First-principles data

CCSD(T)//ωB97X-D3(BJ) gives dissociative electron ionisation of an isolated SeF2 molecule giving neutral SeF, F⁺ and 2 outgoing electrons (remark: not checked against measurements) a thermodynamic energy threshold E_thr at 0 K of 20.89 eV.
r2SCAN+rVV10 predicts that C2H6 adsorbed on θ-TaN(0001), with a full layer of NH in the places of the next N (coverage 1.12 per nm², intact) (remark: not checked against measurements; an idealized termination) has an adsorption energy, defined as E(adsorbate/surface) − E(surface) − E(free adsorbate) of -0.24 eV.
r2SCAN with semicore states predicts that an O atom (bonded to 2 In and 1 Ga at 1.84 to 2.17 Å) in non-crystalline InGaZnO4 formed by cooling at 3 kelvin per picosecond (quenched structure 1, no defects) (remark: such values missed their lab check; a learned potential made the glass) has a C_Q (e²qQ/h) of ¹⁷O of 5.22 MHz.
PBE0-D3(BJ) on r2SCAN+rVV10 geometries predicts that the reaction Si-CH3 + H2O → Si-OH + CH4 of one molecule with one Si-CH3 bond in organosilicate glass (SiCOH) with one methyl group to each Si (modelled as Si22C22O33H66) (at the bond with the lowest transition state found) (remark: barely checked against measurements; the glass is a bond-switching model; probably about 0.2 eV too low, to judge by coupled cluster on molecules) has a barrier to reaction from the molecule's energetically most favourable state beside the bond of 1.97 eV.
PBE0-D3(BJ)//ωB97X-D3(BJ) gives the gas-phase dissociative ionization e⁻ + TiCl4(NMe3) → TiCl3(NMe3)⁺ + Cl + 2 e⁻ (remark: not checked against measurements) a thermodynamic energy threshold E_thr at 0 K of 9.97 eV.
HSE06 gives V_Zn–Al_Zn in wurtzite ZnO (charge +1, spin 1, about Cs symmetry, nucleus: Zn with 4 O at 1.94 to 2.00 Å, 2.0 Å from the atom with the most spin, mean of 2 alike, the higher in isotropic coupling's size of 2 such) (remark: the isotropic part lacks core polarization) a ⁶⁷Zn isotropic hyperfine interaction A_iso of -10.0 MHz and a Zn-67 anisotropic HFCC A_dip (A∥ = A_iso + 2A_dip) of -1.00 MHz.
RPBE on rescaled r2SCAN geometries gives one oxygen atom introduced into the amorphous Ti42Si8N50 structure (ensemble average over cells, no zero-point contribution) (remark: not checked against measurements; a saddle's energy may be too low, if the glass itself settled; for H in metallic glasses such barriers are mostly above the measured ones; a learned potential made the glass) an activation energy for permeation per atom relative to triplet O2 gas of -1.42 eV and an activation energy of the diffusion coefficient of 2.52 eV.
rev-vdW-DF2//r2SCAN+rVV10 predicts that the reaction O-[C5H13O2Si]* + HfCp(NMe2)3 → O-Hf(C5H5)(NMe2)2* + [C5H13O2Si]NMe2 (HfCp(NMe2)3 = (cyclopentadienyl)tris(dimethylamido)hafnium) at a full inhibitor layer of trimethoxy(propyl)silane (bound by Si(nPr)(OMe)3 + H* → SiC5H13O2* + CH4O; 2.8 per nm²) on a-SiO2 (4.1 OH/nm²) (1.45 nm² periodic slab model) (remark: not checked against measurements; from a constrained structure, not a true saddle; one patch of a glass that a learned potential made; the slab has a lower form) has a transition-state energy relative to the separated reactants of 3.88 eV and an activation barrier relative to the adsorbed state of 4.52 eV.
DD-r2SCAN gives interstitial H next to interstitial H in HfO2 (Pca21) (in its lowest form at each charge) (remark: the pair may not be bound; not checked against measurements) a minimum eigenvalue of the elastic dipole tensor P(q = +2), electron chemical potential at the VBM (positive for a defect that expands the host) of -1.7 eV, an intermediate principal component of the defect elastic dipole in charge state +2, Fermi energy at the valence-band maximum, positive for a defect that expands the host of 5.3 eV and a P_1 in the +2 charge state for E_F = E_v (elastic dipole principal values ordered P_1 ≥ P_2 ≥ P_3, positive for dilatation of the crystal) of 11.2 eV.
HSE06 on r2SCAN+rVV10 geometries gives a free-standing θ-Al2O3(001) slab (C2/m) with 3 cation layers (indexed with a = 11.8 Å, b = 2.9 Å, c = 5.6 Å, no adsorbates) (remark: this method missed its lab check; the k-mesh can miss a band edge) an ionization energy (IE) from the bulk VBM to the higher of the two faces' vacuum levels of 9.16 eV and a bulk-referenced ionization potential on the side with the lower vacuum level of 8.51 eV.
r2SCAN + T-matrix and Boltzmann transport gives Cr on C's site in C (Fd-3m) (neutral, 2 unpaired electrons, 1e20 defects/cm³) (remark: this method missed its lab check; leaves out scattering by the defect's spin or reorientation) a κ_L (300 K, defect mass perturbation only) of 698 W/m-K and a phonon thermal conductivity at 300 K with defect-induced force-constant changes but no mass difference of 751 W/m-K.
ωB97M-V/SMD//B3LYP-D4 with no outer waters gives AuBr2(H2O)2⁺ (aq) (singlet square-planar complex) a highest occupied orbital eigenvalue ε_H of -10.601 eV, an E(LUMO) (may correspond to a diffuse state) of -2.983 eV, a ΔG_solv (implicit solvent) of -347.5 kJ mol⁻¹ and a μ (center-of-mass origin) of 14.52 D.